DFT results

Within r2SCAN+rVV10, the (001) surface of Ca2InTaO6 in P21/c is found to have a surface energy γ of 1.52 J/m².